At the MS-B86bl level, monoclinic In2Al3GaTe5Se [Cm] shows a hole effective mass (harmonic mean over directions) of 0.545 m_e.
At the r2SCAN level, orthorhombic Au3TaSe2S2 [Cmm2] shows a hole effective mass (harmonic mean over directions) of 0.471 m_e, a G_Hill of 17.57 GPa, a Hill Young's modulus E_H of 45.18 GPa, an energy relative to the composition-weighted average of Au3TaSe4 and Au3TaS4 in their P-43m forms of -4.800 meV atom⁻¹, a Poisson's ratio (Hill) of 0.285 and a speed of sound (longitudinal, polycrystalline) of 2.767 km/s.
At the HSE06 level, rhombohedral InAl3BAs5 [R3m] (remark: doubtful: the gap is so narrow that the bands may be inverted) shows a hole effective mass (harmonic mean over directions) of 0.239 m_e.
At the r2SCAN level, InNbO4 [C2] shows a hole effective mass (harmonic mean over directions) of 3.125 m_e.
At the PBEsol+D3 level, trigonal Zn6Se5Te [P31m] shows a hole effective mass (harmonic mean over directions) of 0.241 m_e.
At the r²SCAN+D4+SOC level, trigonal Na2ThP2 [P-3m1] (remark: doubtful) shows a hole effective mass (harmonic mean over directions) of 0.631 m_e.
At the PBEsol level, tetragonal ordered K0.5Rb0.5Cl2F [P4/mmm] (remark: doubtful) shows a hole effective mass (harmonic mean over directions) of 2.188 m_e.
According to r²SCAN+D3(BJ), monoclinic ordered Hf0.4Zr0.6S1.4Se0.6 [Cm] has a hole effective mass (harmonic mean over directions) of 0.339 m_e.
At the HSE06 level, Rb3KNa2Li2Te4 [Fmm2] (remark: doubtful) shows a hole effective mass (harmonic mean over directions) of 0.955 m_e.
According to HSE03, monoclinic RbTiSe2 [C2/c] (remark: doubtful) has a hole effective mass (harmonic mean over directions) of 3.936 m_e.
At the PBEsol level, orthorhombic Ti3Pt3Ge2Si [Imm2] shows a hole effective mass (harmonic mean over directions) of 0.683 m_e, a G_Hill of 67.38 GPa, a Hill Young's modulus E_H of 178.7 GPa, a Poisson's ratio (Hill) of 0.326 and a speed of sound (longitudinal, polycrystalline) of 5.170 km/s.
According to HSE06, Cd2SeS [Pmc21] has a hole effective mass (harmonic mean over directions) of 0.405 m_e.
According to WC, triclinic silica [P1] has a hole effective mass (harmonic mean over directions) of 4.707 m_e.
At the r2SCAN level, tetragonal In2CdGeSe4 [I-42m] (remark: doubtful: the gap is so narrow that the bands may be inverted) shows a hole effective mass (harmonic mean over directions) of 0.493 m_e.
At the r²SCAN+D3(BJ) level, orthorhombic calcium zirconate [Cmcm] shows a hole effective mass (harmonic mean over directions) of 0.990 m_e.
At the LDA level, an atomically thin sheet of monoclinic MgPbBr4 [P2/m] (2 monolayers) shows a hole effective mass (harmonic mean over directions) of 0.879 m_e.
According to r²SCAN+rVV10, monoclinic Hf3S5Se [Cm] has a hole effective mass (harmonic mean over directions) of 0.349 m_e.
At the rev-vdW-DF2 level, monoclinic ordered CrGaSe0.5S2.5 [Cm] shows a hole effective mass (harmonic mean over directions) of 1.788 m_e, a largest single-site spin moment (m_max) of 2.875 Bohr magnetons and an energy relative to the composition-weighted average of CrGaSe3 and CrGaS3 in their Cmc21 forms of 4.638 meV atom⁻¹.
According to HSE06, triclinic KInAs [P-1] has a hole effective mass (harmonic mean over directions) of 0.691 m_e.
At the HSE06 level, trigonal BaMnP2S8 [P-3] shows a hole effective mass (harmonic mean over directions) of 1.010 m_e and a largest single-site spin moment (m_max) of 3.555 Bohr magnetons.
At the SCAN level, Al5PAs4 [Imm2] shows a hole effective mass (harmonic mean over directions) of 0.419 m_e.
According to r2SCAN, rhombohedral InSbO3 [R-3] has a hole effective mass (harmonic mean over directions) of 2.101 m_e.
At the r2SCAN level, rhombohedral ordered Hg0.2Zn0.8S0.2Te0.8 [R3m] (remark: doubtful: the gap is so narrow that the bands may be inverted) shows a hole effective mass (harmonic mean over directions) of 0.169 m_e.
According to vdW-DF-cx, tetragonal BeCdSe2 [I-42d] has a hole effective mass (harmonic mean over directions) of 0.359 m_e.
According to rVV10, an atomically thin sheet of monoclinic ordered Sn0.5Ge0.5Se [P21/c] (number of layers: 1) (remark: doubtful: it relaxed to a cell whose proportions differ from the given one's by over 8%) has a hole effective mass (harmonic mean over directions) of 0.216 m_e.
According to LDA, perovskite CsCaH3 [Pm-3m] has a hole effective mass (harmonic mean over directions) of 0.699 m_e, a G_Hill of 22.57 GPa, a Hill Young's modulus E_H of 53.56 GPa, an elastic constant C11 of 61.90 GPa, an elastic constant C12 of 11.76 GPa and an elastic constant C44 of 21.04 GPa.
At the GLLB-SC level, an atomically thin sheet of ordered PbS0.5Te0.5 shows a hole effective mass (harmonic mean over directions) of 0.349 m_e.
According to r2SCAN, monoclinic Ba2Sr2N2FBr [P2/m] (remark: doubtful) has a hole effective mass (harmonic mean over directions) of 2.310 m_e.
At the r2SCAN level, In3Al2PSb4 [Cm] shows a hole effective mass (harmonic mean over directions) of 0.120 m_e.
At the SCAN+rVV10 level, HfP2O6ClF [P3m1] (remark: doubtful) shows a hole effective mass (harmonic mean over directions) of 2.652 m_e.
At the r2SCAN level, tetragonal RbNa2TaSe4 [I-42m] shows a hole effective mass (harmonic mean over directions) of 1.126 m_e.
At the r2SCAN level, Mg2Cd2Zn4Te5Se3 [Pm] shows a hole effective mass (harmonic mean over directions) of 0.328 m_e and an energy relative to the composition-weighted average of MgCdZn2Te4 and MgCdZn2Se4 in their R3m forms of 11.56 meV atom⁻¹.